Calculated properties

formula & space group & system & theory & calculated energy band gap [eV] \\
\hline
orthorhombic Sc$_{2}$Ba$_{2}$O$_{5}$ & Pbam, #55 & at 2 GPa & HSE06 & 4.2 \\